Calculated properties

Ag$_{5}$Cu$_{4}$ in I4/mmm, Ni on the Cu site (8-fold site), 12.5% Ni-doped by DFT (r2SCAN) → mean density of states in a window of roughly ±0.4 eV centred on E$_{F}$ 0.323 states/eV per atom
Nb$_{5}$Sn in Cmmm, (100) surface plane, 9.2 Å slab by HSE03 → theoretical electronic band gap 0.0 eV
HfSn3S7Se in R3m, neutral S vacancy (site 2 of 3), 24-atom cell, from the pure elements by DFT (r2SCAN) → formation energy E$_{f}$ 1.6 eV
La$_{6}$Ga$_{2}$NO in Fm$\bar{3}$m, neutral La interstitial, cell size N$_{atoms}$ = 30 by r²SCAN+D3(BJ)-ATM → mean density of states in a window of roughly ±0.4 eV centred on E$_{F}$ 0.666 states/eV per atom
KLiPdCl6 in P312, (11-20) surface, 6.3 Å film by hybrid DFT (HSE06) → electron affinity (EA) 4.3 eV
tetragonal zircon BiVO4 in I41/amd, W substituting for V, 12.5% W by LDA+U → total spin moment m$_{s}$ of the cell 1 μB, largest local magnetic moment (spin contribution) 0.871 μB
Sc$_{3}$Rh$_{2}$Pt in P4/mmm by DFT (r2SCAN) → formation energy per atom -1.2 eV per atom
ZrF4, neutral Zr vacancy in a sheet, 40-atom cell by HSEsol → theoretical widest DOS gap near the Fermi level E$_{F}$ 4.013 eV, theoretical gap between the highest occupied and lowest unoccupied levels 0.506 eV, total spin moment m$_{s}$ of the cell 4 μB, largest local magnetic moment (spin contribution) 0.509 μB
Ra2CaSeO6 in Fm-3m by hybrid DFT (HSE06) → m$_{e}$* 0.43 m_0
In4PAsBi2 in Amm2 by DFT (PBEsol) → Debye temperature from elastic constants 172.7 K
MgYAu2 in Fm-3m by MN15-L → mean density of states in a window of roughly ±0.4 eV centred on E$_{F}$ 0.563 states/eV per atom
Sr2CeO4 in Pbam, (100) surface, 9.1 Å film by sX-LDA → theoretical minimum direct band gap 3.234 eV